1. tetragonal O2Zr, (100) slab, 5.4 Å film: PBEsol valence band maximum below the vacuum level 4.8 eV